DFT results

compound & symmetry & case & theory & remark & surface energy [J/m2] & measured \\
\hline
Cr & Im-3m & (001) surface, 4.2 Å film & MEAM (force field) & - & 2.39 & Cr (bcc, Im-3m): mean surface energy 2.32 J/m² (value for 0 K) \\
tungsten(110) & - & 11.2-Å-thick slab & PBE & doubtful: it includes the strain energy of another functional's geometry & 3.37 & W (Im-3m): mean surface energy 2.8 J/m² (crystal-vapor) \\
HfTiSi4 & C2/m & (001) surface, 12.8 Å film & r2SCAN & doubtful: it includes the strain energy of another functional's geometry & 1.52 & - \\
Ta$_2$Co(101) & I4/mcm, No. 140 & 7.7-Å-thick slab & PBE & - & 2.77 & - \\
SrCa3O4 & C2/m & (010) surface, 6.9 Å film & rigid-ion Morse (force field) & - & 1.32 & - \\
Si$_3$C$_2$Ge(100) & I$\bar{4}$m2, No. 119 & 8.1-Å-thick slab & PBEsol & - & 1.32 & - \\
LiGaO2 & Pna21 & (100) surface, 5.4 Å film & MACE-MPA-0 (machine-learned potential) & - & 0.97 & - \\
TiVO$_4$(010) & Cmmm, No. 65 & 13.0-Å-thick slab & PET-OMat-S (machine-learned potential) & - & 0.43 & - \\
RhCo(10$\bar{1}$0) & R$\bar{3}$m, No. 166 & 4.6-Å-thick slab & PET-OMat-S (machine-learned potential) & - & 2.21 & - \\
AgAl & R-3m & (10-11) surface, 10.2 Å film & PET-MAD-S 1.6 (machine-learned potential) & - & 0.98 & - \\
AgAuCuSn(11$\bar{2}$0) & P3m1, No. 156 & 6.3-Å-thick slab & PBE+D3 & doubtful: it includes the strain energy of another functional's geometry & 1.12 & - \\
TaNbN$_2$(100) & Imm2, No. 44 & 8.9-Å-thick slab & WC & doubtful: it includes the strain energy of another functional's geometry & 3.44 & - \\
Zr2N & P42/mnm & (100) surface, 5.4 Å film & LDA & doubtful: it includes the strain energy of another functional's geometry & 2.74 & - \\
PtPb$_4$(101) & P4/nbm, No. 125 & 6.7-Å-thick slab & PET-MAD-S 1.6 (machine-learned potential) & - & 0.41 & - \\
WRuO$_4$(100) & Cmmm, No. 65 & 10.1-Å-thick slab & PBEsol & - & 1.71 & - \\
niobium nitride(110) & I4$_1$md, No. 109 & 6.1-Å-thick slab & MACE-MPA-0+D3(BJ) (machine-learned potential) & - & 3.36 & - \\
hcp gold(0001) & P6$_3$/mmc, No. 194 & 7.3-Å-thick slab & PET-MAD-S 1.6 (machine-learned potential) & - & 0.74 & Au (Fm-3m): mean surface energy 1.41 J/m² (near melting point) \\
Mo$_2$CSi(100) & Pmn2$_1$, No. 31 & 4.5-Å-thick slab & PBEsol & - & 2.91 & - \\
magnesium carbonate(110) & Pnma, No. 62 & 9.4-Å-thick slab & PBE & - & 0.59 & - \\
GaAl$_4$P$_5$(11$\bar{2}$0) & R3m, No. 160 & 7.8-Å-thick slab & SCAN & doubtful: it includes the strain energy of another functional's geometry & 1.02 & - \\
rock-salt indium nitride(001) & Fm$\bar{3}$m, No. 225 & 11.6-Å-thick slab & PBEsol & - & 0.93 & - \\
NbTiO$_4$(100) & I$\bar{4}$m2, No. 119 & 7.8-Å-thick slab & r2SCAN & doubtful: it includes the strain energy of another functional's geometry & 0.78 & - \\
CdZnO$_2$(100) & Pmn2$_1$, No. 31 & 10.2-Å-thick slab & PBEsol & - & 0.82 & - \\
GaAlO$_3$(11$\bar{2}$0) & R$\bar{3}$, No. 148 & 9.8-Å-thick slab & PBEsol & - & 1.81 & - \\
thortveitite-type cadmium pyroarsenate(110) & - & 16.4-Å-thick slab & LDA & doubtful: it includes the strain energy of another functional's geometry & 0.68 & - \\
TiFeB$_2$(100) & Pmn2$_1$, No. 31 & 4.5-Å-thick slab & PET-OMat-S (machine-learned potential) & not the ground state & 3.06 & - \\
InBAs$_2$(11$\bar{2}$0) & R3m, No. 160 & 3.8-Å-thick slab & PBEsol & - & 0.24 & - \\
Ti$_2$NiSn(100) & Ama2, No. 40 & 4.6-Å-thick slab & PW91 & doubtful: it includes the strain energy of another functional's geometry & 1.36 & - \\
orthorhombic platinum silicide(100) & - & 5.6-Å-thick slab & PBEsol & - & 1.74 & - \\
Sr4In2PN & Amm2 & (010) surface, 9.8 Å film & PBE & - & 0.54 & - \\
β-NaS & P63/mmc & (11-20) surface, 11.2 Å film & PET-MAD-S 1.6 (machine-learned potential) & - & 0.49 & - \\
Fe$_4$Co(001) & I4/mmm, No. 139 & 21.4-Å-thick slab & LDA (VWN) & doubtful: it includes the strain energy of another functional's geometry & 3.36 & - \\